Calculated properties

DFT-LDA gives Ir on the Co site in UCoGa5 intermetallic (P4/mmm) (1 out of 4) a density of states within about 0.4 eV of the Fermi level of 0.878 states/eV per atom.

CHGNet 0.3.0 (machine-learned potential) gives VSi2O6 (C2/c) (remark: without LO-TO splitting) a top optical phonon of 969 cm-1.

rev-vdW-DF2 predicts that Y on the La site (15-fold site) in La2Zn5Sn intermetallic (P21/m) (1 out of 8) has a density of states within about 0.4 eV of the Fermi level of 0.464 states/eV per atom.

optPBE-vdW predicts that Cl on the Se site (site 2 of 10) in a sheet of hafnium zirconium titanium selenide Hf3ZrTiSe10 (1 out of 20) (remark: doubtful: it includes the strain energy of another functional's geometry) has a substitution energy of -0.91 eV.

DFT-LDA gives scandium(III) telluride (Sc2Te3) (C2/m) a calculated band gap of 0.00 eV.

HISS+SOC gives the (010) surface plane of mercury zinc telluride HgZn2Te3 (Imm2) (6.6 Å thick film) an ionization energy of 5.59 eV.

GGA-PBEsol predicts that ZnCdSiGeAs4 (I-4) has an elastic constant C33 of 94.51 GPa, an elastic constant C44 of 46.69 GPa, a highest zone-centre vibration of the computed cell of 371.0 cm⁻¹, an energy of mixing from CdZnSi2As4 and CdZnGe2As4 in the I-4 structure of 1.804 meV/atom, a Poisson's ratio (Hill average) of 0.277 and a longitudinal speed of sound in a polycrystal of 4.691 km/s.

B3LYP gives Ag substituting for Au in CsRb2Au3As2 (R-3m) (1 in 12) (remark: doubtful: it relaxed to a cell whose proportions differ from the given one's by over 8%) a calculated widest gap near the Fermi level of 2.125 eV and a calculated gap between filled and empty levels of 2.125 eV.

WC predicts that a (10-10) film of Mo2GaC (about 8 Å thick, with Sn for the outermost Ga) has a work function of 4.01 eV.

PET-OMat-S (machine-learned potential) gives Ru3RhCo3 (R3m) a volume of 12.8 Å³/atom.

PBEsol+DMFT predicts that Li on the Cu site in CoCuAl intermetallic (F-43m) (1 out of 16) has a largest lasting moment of a d shell in the paramagnet of 0.697 μB and a largest instantaneous moment of a d shell of 1.550 μB.

r²SCAN gives neutral antisite vanadium on the Ge sublattice in V2Sc2Ge2N (I4/mmm) (35-atom simulation cell) (remark: doubtful) a density of states within about 0.4 eV of the Fermi level of 0.594 states/eV per atom, a spin polarisation near the Fermi level of -4.11 %, a net spin moment of the cell of 3.811 μB and a largest spin moment on one atom of 2.448 μB.

HSE gives the (100) surface plane of iridium palladium germanide IrPdGe2 (Pmn21) (10.9 Å thick film) (remark: doubtful: it includes the strain energy of another functional's geometry) a surface energy of 1.66 J/m2.

r²SCAN gives the (100) surface plane of manganese gold oxide MnAuO3 (P21/m) (8.9 Å thick film) (remark: not the ground state) a surface energy of 1.23 J/m2.

HSE predicts that the (100) surface plane of La2PtGa intermetallic (P21/m) (17.1 Å thick film) (remark: doubtful: it includes the strain energy of another functional's geometry) has a surface energy of 0.88 J/m2.

GGA-PBEsol gives the (100) surface of MoMn2B4 (Immm) (7.5 Å film) a density of states within about 0.2 eV of the Fermi level of 0.468 states/eV per atom, a spin polarisation near the Fermi level of -7.17 % and a largest spin moment on one atom of 2.480 μB.